Simulation summary

According to DFT (PBEsol), the neutral W vacancy (V_W) in WPt6Ag (P4/mmm, no. 123) (32-atom simulation cell) has an average DOS within approximately ±0.4 eV of the Fermi level of 0.804 states/eV per atom.
According to r2SCAN+D3(BJ)-ATM, a neutral C-on-Si antisite (C_Si) (site 5 of 7) in TiSi7C8 (Cm, no. 8) (64 atoms per supercell, pure elements as reference) (remark: doubtful: the cell isn't fully relaxed) has a defect formation energy of 4.07 eV.
At the PBEsol+DMFT level, the (110) Ni5As surface (C2/m, no. 12) (4.1 Å thick film) shows a largest lasting magnetic moment of any d shell in the paramagnetic regime of 0.365 μB, a largest instantaneous d-electron local moment of 1.033 μB and a quasiparticle mass renormalization of 2.380.
At the r2SCAN-L level, Pd6Au4MgAl (Amm2) shows an average DOS within approximately ±0.4 eV of the Fermi level of 0.314 states/eV per atom.
According to r2SCAN meta-GGA, BaAg5Zn2 (Immm) has a theoretical band gap of 0.00 eV.
According to vdW-DF-cx, the (110) TaCo4Al5 surface (P4/mmm, no. 123) (4.0 Å thick film) has a workfunction of 4.74 eV.
According to DFT (PBEsol), the (11-20) MgRh4Zn3 surface (R-3m, no. 166) (4.2 Å thick film) has a γ_surf of 1.86 J/m².
According to MACE-MPA-0 (machine-learned potential), La2ScInO6 (P21/c, no. 14) has a lowest ω_opt(Γ) (< 0 if imaginary) of 81.69 cm-1.
According to r2SCAN meta-GGA, the (110) post-perovskite NaCoF3 surface (8.5 Å thick film) has a net spin moment of 0.60 μB/atom.
At the HISS level, double perovskite NaLa2IrO6 shows a theoretical largest energy gap near the Fermi level of 2.397 eV and a maximum local spin moment of 1.128 μB.
According to r2SCAN meta-GGA, Zn4CuNiSe8 (F-43m, no. 216) (remark: doubtful) has a Zn5NiSe8–Cu5NiSe8 mixing energy (F-43m endmembers as reference) of 21.42 meV per atom.
According to SevenNet-0 (machine-learned potential), MnVCo4Sn6 (Immm, no. 71) has a speed of sound (shear waves, polycrystal) of 2.112 km s⁻¹ and a Debye temperature ΘD from the average sound velocity of 270.2 K.